DFT results

| Crystal | Case | Theory | Density of electronic states g(E) within roughly 0.4 eV on either side of the Fermi level [states/eV per atom] |
|---|---|---|---|
| D022 vanadium trialuminide | Sc on the vanadium site, 1 out of 9 | PBEsol | 0.340 |